Calculated properties

compound, space group, theory, ε_2^inter(0.5 eV), ε_2^inter(0.75 eV), ε_2^inter(1 eV), ε_2^inter(1.25 eV), ε_2^inter(1.5 eV), ε_2^inter(2 eV)
tetragonal MnPtZnGa intermetallic, I-4m2, r²SCAN, 39, 37, 32, 23, 23, 24